Relaxed structures from a DFT study of CO adsorbed on α-cristobalite SiO2(101) with 4.9 OCH3 per nm²

They can include metastable forms and reference structures, such as a clean host or a free molecule. Learned potentials proposed many of the starting structures, and made any amorphous part.

A slab (C9H32O65Si32), relaxed in r2SCAN+rVV10 with the first 40 atoms held:
138
Lattice="12.8567 0 0 -2.0524 12.6918 0 0 0 27" pbc="T T F"
H 7.08 2.814 5
H 3.353 5.987 5
H -0.375 9.16 5
H 8.755 12.333 5
H 1.73 0.184 5.474
H 10.859 3.357 5.474
H 7.132 6.53 5.474
H 3.405 9.703 5.474
O 5.86 1.102 6.332
O 2.133 4.275 6.332
O 11.262 7.448 6.332
O 7.535 10.621 6.332
Si 6.589 2.542 6.355
Si 2.862 5.715 6.355
Si -0.866 8.888 6.355
Si 8.264 12.061 6.355
Si 2.254 0.294 6.843
O 9.267 0.518 6.773
Si 11.383 3.467 6.843
O 5.539 3.691 6.773
Si 7.656 6.64 6.843
O 1.812 6.864 6.773
Si 3.929 9.813 6.843
O 10.941 10.037 6.773
O 0 2.816 6.898
O 9.129 5.989 6.898
O 5.402 9.162 6.898
O 1.675 12.335 6.898
Si 5.232 0.017 7.345
O 2.383 1.84 7.29
Si 1.505 3.19 7.345
O 11.512 5.013 7.29
Si 10.634 6.363 7.345
O 7.785 8.186 7.29
Si 6.907 9.536 7.345
O 4.058 11.358 7.29
O 7.806 2.577 7.414
O 4.078 5.75 7.414
O 0.351 8.923 7.414
O 9.48 12.096 7.414
Si 9.104 1.718 7.843
Si 5.376 4.89 7.842
Si 1.652 8.064 7.849
Si 10.776 11.239 7.84
O 10.407 2.674 7.865
O 6.678 5.846 7.865
O 2.952 9.023 7.864
O -0.773 12.19 7.867
O 5.262 0.642 8.836
O 1.539 3.831 8.829
O 10.663 6.999 8.831
O 6.934 10.168 8.833
O 8.907 1.113 9.324
O 5.176 4.266 9.316
O 1.483 7.474 9.342
O 10.55 10.651 9.325
Si 4.723 0.39 10.336
O 0.235 2.116 10.285
Si 0.977 3.552 10.314
O 9.312 5.314 10.291
Si 10.091 6.729 10.315
O 5.598 8.501 10.331
Si 6.374 9.918 10.325
O 1.945 11.639 10.367
O 3.681 1.55 10.742
O -0.068 4.705 10.735
O 9.07 7.903 10.735
O 5.361 11.101 10.738
Si 9.536 1.286 10.802
Si 5.796 4.438 10.797
Si 2.065 7.63 10.845
O -0.206 10.131 10.835
Si -1.674 10.798 10.8
O 11.002 0.616 10.88
O 7.261 3.766 10.893
O 3.541 6.989 10.973
O 9.683 2.847 11.192
O 5.951 6.002 11.162
O -1.52 12.346 11.246
Si 12.512 1.013 11.308
Si 8.773 4.178 11.3
Si 5.076 7.35 11.335
O 2.172 9.184 11.277
Si 1.284 10.531 11.329
O 5.942 0.458 11.394
O 2.188 3.592 11.383
O 11.299 6.745 11.387
O 7.594 9.952 11.385
O 8.559 0.54 11.846
Si 3.491 2.749 11.818
O 4.805 3.7 11.836
Si -0.252 5.901 11.815
O 1.06 6.846 11.833
Si 8.889 9.096 11.817
O 10.214 10.033 11.84
Si 5.186 12.291 11.826
O 12.585 1.655 12.793
O 8.866 4.775 12.805
O 5.273 7.891 12.85
O 1.241 11.145 12.83
O 3.217 2.209 13.316
O -0.523 5.363 13.314
O 8.617 8.561 13.316
O 4.925 11.754 13.325
H 6.62 6.537 13.676
H 9.779 6.881 13.72
H -0.634 10.906 13.691
H 4.327 0.505 13.763
H 0.75 3.775 13.756
H 0.444 9.5 13.845
H 6.065 10.074 13.774
C 0.404 10.594 13.839
H 10.136 3.531 13.876
C 9.139 3.971 13.949
C 5.706 7.075 13.935
C -0.047 0.911 13.984
H 5.171 2.049 14.036
H 6.89 11.633 14.017
H 10.198 12.662 13.983
H 1.019 0.702 14.096
C 4.206 1.537 14.098
H 8.396 3.175 14.058
C 0.494 4.771 14.123
H 1.393 5.393 14.133
C 9.604 7.89 14.098
H 10.549 8.441 14.093
C 5.934 11.107 14.101
H 4.927 6.359 14.215
C 2.898 8.508 14.456
H 12.474 1.518 14.825
H 9.097 4.619 14.825
H 5.909 7.732 14.78
H 0.754 10.963 14.804
O 3.331 9.397 14.997
H 3.867 1.546 15.134
H 0.103 4.694 15.137
H 9.231 7.835 15.121
H 5.608 11.12 15.14

A slab (C9H32O65Si32), relaxed in r2SCAN+rVV10 with the first 40 atoms held:
138
Lattice="12.8567 0 0 -2.0524 12.6918 0 0 0 27" pbc="T T F"
H 7.08 2.814 5
H 3.353 5.987 5
H -0.375 9.16 5
H 8.755 12.333 5
H 1.73 0.184 5.474
H 10.859 3.357 5.474
H 7.132 6.53 5.474
H 3.405 9.703 5.474
O 5.86 1.102 6.332
O 2.133 4.275 6.332
O 11.262 7.448 6.332
O 7.535 10.621 6.332
Si 6.589 2.542 6.355
Si 2.862 5.715 6.355
Si -0.866 8.888 6.355
Si 8.264 12.061 6.355
Si 2.254 0.294 6.843
O 9.267 0.518 6.773
Si 11.383 3.467 6.843
O 5.539 3.691 6.773
Si 7.656 6.64 6.843
O 1.812 6.864 6.773
Si 3.929 9.813 6.843
O 10.941 10.037 6.773
O 0 2.816 6.898
O 9.129 5.989 6.898
O 5.402 9.162 6.898
O 1.675 12.335 6.898
Si 5.232 0.017 7.345
O 2.383 1.84 7.29
Si 1.505 3.19 7.345
O 11.512 5.013 7.29
Si 10.634 6.363 7.345
O 7.785 8.186 7.29
Si 6.907 9.536 7.345
O 4.058 11.358 7.29
O 7.806 2.577 7.414
O 4.078 5.75 7.414
O 0.351 8.923 7.414
O 9.48 12.096 7.414
Si 9.104 1.718 7.842
Si 5.376 4.89 7.842
Si 1.652 8.064 7.849
Si 10.776 11.239 7.84
O 10.407 2.674 7.865
O 6.678 5.847 7.865
O 2.952 9.023 7.864
O -0.773 12.19 7.867
O 5.262 0.643 8.836
O 1.539 3.831 8.829
O 10.663 7 8.831
O 6.934 10.169 8.832
O 8.906 1.111 9.323
O 5.18 4.266 9.316
O 1.483 7.474 9.342
O 10.55 10.651 9.325
Si 4.723 0.39 10.335
O 0.234 2.116 10.284
Si 0.976 3.552 10.314
O 9.311 5.315 10.289
Si 10.091 6.73 10.314
O 5.596 8.502 10.33
Si 6.373 9.919 10.324
O 1.945 11.639 10.365
O 3.681 1.551 10.741
O -0.069 4.705 10.736
O 9.069 7.904 10.735
O 5.361 11.103 10.738
Si 9.536 1.285 10.801
Si 5.796 4.44 10.799
Si 2.064 7.631 10.845
O -0.206 10.132 10.837
Si -1.675 10.799 10.801
O 11.002 0.616 10.879
O 7.262 3.769 10.902
O 3.54 6.989 10.973
O 9.684 2.847 11.187
O 5.949 6.005 11.164
O -1.521 12.347 11.246
Si 12.511 1.013 11.307
Si 8.777 4.179 11.301
Si 5.075 7.352 11.335
O 2.172 9.185 11.277
Si 1.285 10.533 11.328
O 5.942 0.459 11.394
O 2.187 3.591 11.383
O 11.298 6.746 11.385
O 7.593 9.953 11.384
O 8.558 0.542 11.845
Si 3.491 2.749 11.817
O 4.804 3.701 11.836
Si -0.253 5.901 11.816
O 1.059 6.847 11.833
Si 8.888 9.097 11.816
O 10.213 10.034 11.84
Si 5.186 12.293 11.826
O 12.583 1.655 12.792
O 8.884 4.779 12.802
O 5.272 7.896 12.849
O 1.244 11.15 12.828
O 3.218 2.209 13.316
O -0.526 5.365 13.315
O 8.616 8.561 13.316
O 4.925 11.755 13.324
H 6.619 6.546 13.681
H 9.806 6.897 13.703
H -0.631 10.923 13.69
H 4.33 0.507 13.763
H 10.037 3.378 13.816
H 0.751 3.779 13.753
H 6.066 10.077 13.774
C 0.405 10.607 13.84
C 5.702 7.08 13.936
H 0.439 9.512 13.851
C -0.034 0.916 13.983
H 5.173 2.052 14.031
C 9.139 3.983 13.955
H 6.888 11.636 14.02
H 10.229 12.656 13.983
H 1.036 0.726 14.093
C 4.209 1.539 14.097
C 0.49 4.772 14.124
H 1.387 5.398 14.142
C 9.603 7.894 14.099
H 10.536 8.465 14.121
C 5.933 11.109 14.101
H 8.289 3.33 14.173
H 4.924 6.361 14.211
C 2.894 8.514 14.453
H 12.478 1.516 14.825
H 9.294 4.66 14.796
H 5.899 7.737 14.782
H 0.756 10.979 14.803
O 3.323 9.405 14.992
H 3.873 1.55 15.134
H 0.096 4.689 15.137
H 9.215 7.809 15.114
H 5.605 11.121 15.14

A slab (C9H32O65Si32), relaxed in r2SCAN+rVV10 with the first 40 atoms held:
138
Lattice="12.8567 0 0 -2.0524 12.6918 0 0 0 27" pbc="T T F"
H 7.08 2.814 5
H 3.353 5.987 5
H -0.375 9.16 5
H 8.755 12.333 5
H 1.73 0.184 5.474
H 10.859 3.357 5.474
H 7.132 6.53 5.474
H 3.405 9.703 5.474
O 5.86 1.102 6.332
O 2.133 4.275 6.332
O 11.262 7.448 6.332
O 7.535 10.621 6.332
Si 6.589 2.542 6.355
Si 2.862 5.715 6.355
Si -0.866 8.888 6.355
Si 8.264 12.061 6.355
Si 2.254 0.294 6.843
O 9.267 0.518 6.773
Si 11.383 3.467 6.843
O 5.539 3.691 6.773
Si 7.656 6.64 6.843
O 1.812 6.864 6.773
Si 3.929 9.813 6.843
O 10.941 10.037 6.773
O 0 2.816 6.898
O 9.129 5.989 6.898
O 5.402 9.162 6.898
O 1.675 12.335 6.898
Si 5.232 0.017 7.345
O 2.383 1.84 7.29
Si 1.505 3.19 7.345
O 11.512 5.013 7.29
Si 10.634 6.363 7.345
O 7.785 8.186 7.29
Si 6.907 9.536 7.345
O 4.058 11.358 7.29
O 7.806 2.577 7.414
O 4.078 5.75 7.414
O 0.351 8.923 7.414
O 9.48 12.096 7.414
Si 9.104 1.718 7.843
Si 5.376 4.89 7.842
Si 1.652 8.064 7.849
Si 10.777 11.239 7.841
O 10.407 2.674 7.866
O 6.678 5.847 7.865
O 2.952 9.023 7.864
O -0.773 12.19 7.867
O 5.262 0.643 8.835
O 1.541 3.831 8.829
O 10.665 6.999 8.831
O 6.935 10.169 8.832
O 8.905 1.112 9.324
O 5.178 4.266 9.316
O 1.481 7.473 9.34
O 10.553 10.652 9.326
Si 4.727 0.389 10.336
O 0.238 2.114 10.283
Si 0.979 3.551 10.315
O 9.318 5.312 10.293
Si 10.095 6.729 10.316
O 5.601 8.499 10.328
Si 6.375 9.917 10.325
O 1.952 11.636 10.367
O 3.682 1.547 10.743
O -0.065 4.703 10.737
O 9.073 7.902 10.737
O 5.362 11.099 10.74
Si 9.536 1.283 10.801
Si 5.798 4.438 10.798
Si 2.067 7.629 10.842
O -0.203 10.135 10.839
Si -1.672 10.799 10.803
O 11.003 0.614 10.873
O 7.264 3.768 10.895
O 3.543 6.987 10.967
O 9.684 2.844 11.192
O 5.951 6.002 11.165
Si 12.51 1.013 11.305
Si 8.777 4.177 11.302
Si 5.077 7.35 11.333
O 2.174 9.181 11.277
Si 1.29 10.531 11.331
O -1.521 12.347 11.251
O 5.947 0.46 11.391
O 2.19 3.59 11.383
O 11.305 6.747 11.385
O 7.597 9.951 11.383
O 8.562 0.536 11.847
Si 3.494 2.746 11.819
O 4.807 3.698 11.836
Si -0.248 5.9 11.816
O 1.067 6.844 11.835
Si 8.891 9.095 11.817
O 10.216 10.031 11.841
Si 5.187 12.29 11.827
O 12.576 1.662 12.788
O 8.874 4.774 12.805
O 5.265 7.895 12.848
O 1.252 11.145 12.832
O 3.22 2.208 13.318
O -0.522 5.365 13.316
O 8.618 8.56 13.316
O 4.919 11.755 13.324
H 6.622 6.562 13.691
H 9.789 6.886 13.714
H -0.628 11.015 13.702
H 4.337 0.507 13.762
H 0.726 3.757 13.751
H 0.351 9.535 13.818
H 6.073 10.08 13.758
C 0.386 10.629 13.835
H 10.124 3.493 13.858
C 5.692 7.08 13.936
C -0.086 0.927 13.988
H 5.174 2.054 14.036
C 9.147 3.972 13.951
H 10.199 12.655 13.962
H 0.982 0.76 14.15
C 4.212 1.538 14.098
H 8.378 3.205 14.087
C 0.488 4.756 14.12
H 1.397 5.362 14.129
C 9.604 7.89 14.099
H 10.545 8.449 14.106
C 5.919 11.102 14.107
H 6.867 11.645 14.06
H 4.924 6.348 14.199
O 2.581 8.186 14.457
H 12.372 1.517 14.813
H 9.152 4.629 14.82
H 5.867 7.737 14.789
C 3.203 9.04 14.85
H 0.766 10.952 14.806
H 3.873 1.545 15.135
H 0.099 4.684 15.136
H 9.224 7.824 15.119
H 5.566 11.081 15.137

A slab (C9H32O65Si32), relaxed in r2SCAN+rVV10 with the first 40 atoms held:
138
Lattice="12.8567 0 0 -2.0524 12.6918 0 0 0 27" pbc="T T F"
H 7.08 2.814 5
H 3.353 5.987 5
H -0.375 9.16 5
H 8.755 12.333 5
H 1.73 0.184 5.474
H 10.859 3.357 5.474
H 7.132 6.53 5.474
H 3.405 9.703 5.474
O 5.86 1.102 6.332
O 2.133 4.275 6.332
O 11.262 7.448 6.332
O 7.535 10.621 6.332
Si 6.589 2.542 6.355
Si 2.862 5.715 6.355
Si -0.866 8.888 6.355
Si 8.264 12.061 6.355
Si 2.254 0.294 6.843
O 9.267 0.518 6.773
Si 11.383 3.467 6.843
O 5.539 3.691 6.773
Si 7.656 6.64 6.843
O 1.812 6.864 6.773
Si 3.929 9.813 6.843
O 10.941 10.037 6.773
O 0 2.816 6.898
O 9.129 5.989 6.898
O 5.402 9.162 6.898
O 1.675 12.335 6.898
Si 5.232 0.017 7.345
O 2.383 1.84 7.29
Si 1.505 3.19 7.345
O 11.512 5.013 7.29
Si 10.634 6.363 7.345
O 7.785 8.186 7.29
Si 6.907 9.536 7.345
O 4.058 11.358 7.29
O 7.806 2.577 7.414
O 4.078 5.75 7.414
O 0.351 8.923 7.414
O 9.48 12.096 7.414
Si 9.104 1.718 7.845
Si 5.376 4.891 7.843
Si 1.65 8.064 7.844
Si 10.779 11.237 7.844
O 10.407 2.674 7.865
O 6.679 5.847 7.865
O 2.952 9.02 7.865
O -0.775 12.194 7.865
O 5.263 0.653 8.831
O 1.531 3.829 8.829
O 10.663 7 8.83
O 6.931 10.174 8.83
O 8.911 1.116 9.329
O 5.179 4.285 9.325
O 1.455 7.464 9.328
O 10.59 10.634 9.329
Si 4.694 0.401 10.319
O 0.191 2.156 10.315
Si 0.961 3.576 10.317
O 9.324 5.327 10.316
Si 10.096 6.747 10.319
O 5.599 8.499 10.321
Si 6.368 9.92 10.32
O 1.874 11.671 10.315
O 3.67 1.578 10.725
O -0.06 4.753 10.727
O 9.073 7.925 10.727
O 5.345 11.094 10.737
Si 9.519 1.29 10.817
Si 5.793 4.457 10.81
Si 2.066 7.635 10.815
Si -1.659 10.809 10.816
O 10.985 0.623 10.919
O 7.258 3.788 10.906
O 3.532 6.967 10.912
O -0.191 10.146 10.924
O 9.665 2.85 11.209
O 5.941 6.018 11.199
O 2.214 9.195 11.21
O -1.516 12.37 11.205
Si 12.502 1.021 11.322
Si 8.771 4.192 11.319
Si 5.049 7.359 11.321
Si 1.327 10.54 11.326
O 5.905 0.441 11.39
O 2.177 3.615 11.38
O 11.307 6.787 11.387
O 7.586 9.961 11.38
O 8.523 0.542 11.846
Si 3.479 2.768 11.808
O 4.797 3.713 11.841
Si -0.246 5.94 11.816
O 1.071 6.887 11.843
Si 8.887 9.114 11.813
O 10.203 10.06 11.843
Si 5.156 12.287 11.818
O -0.243 1.612 12.826
O 8.867 4.788 12.822
O 5.155 7.938 12.83
O 1.445 11.138 12.828
O 3.198 2.223 13.304
O -0.521 5.394 13.31
O 8.604 8.569 13.307
O 4.879 11.737 13.315
H 6.085 10.055 13.579
H 4.431 0.606 13.748
H 0.66 3.73 13.724
H 9.765 6.894 13.728
H 6.421 6.624 13.825
H 2.652 9.771 13.827
H 0.988 0.3 13.867
H 10.033 3.48 13.935
C 0.026 0.808 13.971
H 8.274 3.204 14.047
C 9.055 3.966 13.971
C 5.469 7.14 13.967
C 1.741 10.356 13.979
H 12.094 0.064 14.123
C 4.199 1.61 14.11
H 5.116 2.209 14.114
C 0.472 4.738 14.099
H 1.409 5.302 14.096
C 9.589 7.905 14.099
H 10.533 8.458 14.093
C 5.852 11.005 14.062
H 4.682 6.405 14.159
H 0.912 9.682 14.217
H 6.772 11.587 14.177
H 0.064 1.469 14.837
H 9.008 4.611 14.849
H 5.551 7.807 14.825
H 1.895 11.041 14.813
H 5.429 10.809 15.047
H 3.813 1.547 15.128
H 0.095 4.682 15.12
H 9.212 7.858 15.12
C 7.018 0.999 15.789
O 6.254 0.346 16.298

A slab (C9H32O65Si32), relaxed in r2SCAN+rVV10 with the first 40 atoms held:
138
Lattice="12.8567 0 0 -2.0524 12.6918 0 0 0 27" pbc="T T F"
H 7.08 2.814 5
H 3.353 5.987 5
H -0.375 9.16 5
H 8.755 12.333 5
H 1.73 0.184 5.474
H 10.859 3.357 5.474
H 7.132 6.53 5.474
H 3.405 9.703 5.474
O 5.86 1.102 6.332
O 2.133 4.275 6.332
O 11.262 7.448 6.332
O 7.535 10.621 6.332
Si 6.589 2.542 6.355
Si 2.862 5.715 6.355
Si -0.866 8.888 6.355
Si 8.264 12.061 6.355
Si 2.254 0.294 6.843
O 9.267 0.518 6.773
Si 11.383 3.467 6.843
O 5.539 3.691 6.773
Si 7.656 6.64 6.843
O 1.812 6.864 6.773
Si 3.929 9.813 6.843
O 10.941 10.037 6.773
O 0 2.816 6.898
O 9.129 5.989 6.898
O 5.402 9.162 6.898
O 1.675 12.335 6.898
Si 5.232 0.017 7.345
O 2.383 1.84 7.29
Si 1.505 3.19 7.345
O 11.512 5.013 7.29
Si 10.634 6.363 7.345
O 7.785 8.186 7.29
Si 6.907 9.536 7.345
O 4.058 11.358 7.29
O 7.806 2.577 7.414
O 4.078 5.75 7.414
O 0.351 8.923 7.414
O 9.48 12.096 7.414
Si 9.105 1.718 7.845
Si 5.377 4.892 7.842
Si 1.649 8.064 7.843
Si 10.779 11.237 7.846
O 10.406 2.675 7.865
O 6.679 5.848 7.866
O 2.953 9.018 7.865
O -0.775 12.194 7.864
O 5.258 0.654 8.829
O 1.534 3.828 8.83
O 10.668 7.002 8.828
O 6.93 10.169 8.833
O 8.911 1.118 9.329
O 5.181 4.294 9.328
O 1.45 7.458 9.324
O 10.59 10.636 9.331
Si 4.695 0.405 10.321
O 0.199 2.156 10.317
Si 0.966 3.578 10.319
O 9.32 5.331 10.303
Si 10.096 6.75 10.315
O 5.611 8.499 10.342
Si 6.371 9.928 10.326
O 1.87 11.679 10.327
O 3.677 1.588 10.727
O -0.057 4.755 10.725
O 9.073 7.93 10.716
O 5.349 11.102 10.736
Si 9.522 1.293 10.816
Si 5.791 4.463 10.813
Si 2.054 7.637 10.811
Si -1.656 10.81 10.819
O 10.988 0.629 10.915
O 7.257 3.802 10.917
O 3.522 6.964 10.907
O -0.189 10.147 10.924
O 9.665 2.856 11.205
O 5.934 6.028 11.209
O 2.217 9.196 11.194
O -1.516 12.371 11.211
Si 12.505 1.024 11.326
Si 8.777 4.2 11.314
Si 5.031 7.358 11.313
Si 1.329 10.54 11.335
O 5.913 0.449 11.38
O 2.18 3.62 11.384
O 11.301 6.781 11.389
O 7.588 9.962 11.387
O 8.528 0.549 11.847
Si 3.481 2.771 11.817
O 4.795 3.726 11.848
Si -0.249 5.938 11.818
O 1.063 6.892 11.842
Si 8.892 9.112 11.81
O 10.206 10.058 11.846
Si 5.159 12.294 11.824
O -0.246 1.621 12.827
O 8.883 4.808 12.812
O 5.05 7.981 12.827
O 1.444 11.112 12.842
O 3.206 2.227 13.311
O -0.523 5.389 13.31
O 8.6 8.549 13.297
O 4.873 11.755 13.315
H 4.368 0.55 13.728
H 0.695 3.757 13.742
H 6.963 6.338 13.71
H 6.359 10.347 13.731
H 5.455 5.448 13.849
H 9.828 6.932 13.758
H 0.954 0.294 13.885
H 10.04 3.498 13.931
H 2.79 9.891 13.867
C 0.001 0.82 13.98
C 9.074 4.006 13.974
C 1.789 10.312 13.977
H 12.055 0.093 14.133
C 4.193 1.561 14.101
H 5.136 2.114 14.095
H 8.277 3.263 14.077
C 0.476 4.759 14.114
H 1.397 5.349 14.124
C 5.249 7.556 14.108
C 9.592 7.934 14.12
H 10.507 8.532 14.14
H 1.065 9.504 14.118
C 5.876 11.218 14.179
C 6.024 6.284 14.263
H 6.632 11.977 14.398
H 0.046 1.487 14.84
H 9.057 4.668 14.839
H 1.771 10.961 14.852
O 4.819 8.213 15.014
H 3.816 1.512 15.122
H 0.087 4.694 15.129
H 9.186 7.872 15.13
H 5.386 10.905 15.098
H 6.207 6.111 15.32

A slab (C9H32O65Si32), relaxed in r2SCAN+rVV10 with the first 40 atoms held:
138
Lattice="12.8567 0 0 -2.0524 12.6918 0 0 0 27" pbc="T T F"
H 7.08 2.814 5
H 3.353 5.987 5
H -0.375 9.16 5
H 8.755 12.333 5
H 1.73 0.184 5.474
H 10.859 3.357 5.474
H 7.132 6.53 5.474
H 3.405 9.703 5.474
O 5.86 1.102 6.332
O 2.133 4.275 6.332
O 11.262 7.448 6.332
O 7.535 10.621 6.332
Si 6.589 2.542 6.355
Si 2.862 5.715 6.355
Si -0.866 8.888 6.355
Si 8.264 12.061 6.355
Si 2.254 0.294 6.843
O 9.267 0.518 6.773
Si 11.383 3.467 6.843
O 5.539 3.691 6.773
Si 7.656 6.64 6.843
O 1.812 6.864 6.773
Si 3.929 9.813 6.843
O 10.941 10.037 6.773
O 0 2.816 6.898
O 9.129 5.989 6.898
O 5.402 9.162 6.898
O 1.675 12.335 6.898
Si 5.232 0.017 7.345
O 2.383 1.84 7.29
Si 1.505 3.19 7.345
O 11.512 5.013 7.29
Si 10.634 6.363 7.345
O 7.785 8.186 7.29
Si 6.907 9.536 7.345
O 4.058 11.358 7.29
O 7.806 2.577 7.414
O 4.078 5.75 7.414
O 0.351 8.923 7.414
O 9.48 12.096 7.414
Si 9.105 1.717 7.845
Si 5.378 4.893 7.843
Si 1.647 8.065 7.843
Si 10.779 11.237 7.845
O 10.406 2.675 7.865
O 6.679 5.849 7.866
O 2.954 9.016 7.867
O -0.775 12.193 7.865
O 5.263 0.654 8.83
O 1.538 3.829 8.83
O 10.665 7.002 8.828
O 6.931 10.161 8.836
O 8.915 1.108 9.325
O 5.186 4.304 9.333
O 1.435 7.465 9.326
O 10.584 10.633 9.327
Si 4.712 0.37 10.32
O 0.224 2.13 10.303
Si 0.983 3.555 10.32
O 9.356 5.316 10.323
Si 10.115 6.743 10.322
Si 6.399 9.908 10.337
O 1.918 11.627 10.302
O 5.669 8.461 10.361
O 3.664 1.521 10.745
O -0.048 4.718 10.748
O 9.09 7.912 10.742
Si 9.536 1.272 10.809
Si 5.804 4.44 10.819
Si 2.057 7.618 10.807
Si -1.641 10.795 10.807
O 5.356 11.062 10.754
O 11.006 0.611 10.898
O 7.281 3.802 10.898
O 3.532 6.953 10.859
O -0.173 10.129 10.878
O 9.68 2.833 11.202
O 2.215 9.165 11.237
O -1.496 12.353 11.207
Si 12.521 1.004 11.314
Si 8.799 4.18 11.322
O 5.915 5.994 11.272
Si 5.031 7.339 11.313
Si 1.335 10.521 11.322
O 5.93 0.422 11.378
O 2.208 3.594 11.376
O 11.343 6.785 11.371
O 7.623 9.966 11.384
O 8.547 0.519 11.837
Si 3.494 2.724 11.815
O 4.827 3.649 11.828
Si -0.234 5.916 11.822
O 1.101 6.839 11.85
Si 8.915 9.106 11.826
O 10.239 10.04 11.846
Si 5.176 12.267 11.829
O -0.232 1.607 12.814
O 8.896 4.757 12.831
O 5.016 7.992 12.822
O 1.407 11.133 12.815
O 3.212 2.214 13.32
O -0.544 5.385 13.314
H 3.614 5.735 13.325
O 8.627 8.569 13.318
O 4.894 11.745 13.326
H 4.383 0.544 13.739
H 0.744 3.786 13.688
H 9.791 6.895 13.736
H 10.148 3.445 13.845
H 6.228 10.203 13.772
H 0.982 0.278 13.853
H 5.256 5.517 13.901
C 0.038 0.816 13.968
C 9.191 3.956 13.972
C 4.56 7.529 14.021
H 1.113 9.434 14
H 2.756 10.127 14.036
C 1.692 10.362 13.986
H 12.088 0.1 14.15
C 4.193 1.549 14.118
H 5.131 2.111 14.13
H 8.404 3.216 14.145
C 0.408 4.721 14.142
C 4.324 6.051 14.094
C 9.603 7.9 14.117
H 10.543 8.459 14.134
C 5.896 11.164 14.166
H 1.271 5.366 14.329
H 6.753 11.838 14.258
H 0.114 1.491 14.82
H 9.252 4.62 14.834
O 4.392 8.296 14.927
H 1.414 10.964 14.851
H 3.802 1.487 15.133
H -0.08 4.503 15.092
H 3.942 5.791 15.078
H 9.208 7.837 15.131
H 5.449 10.999 15.144
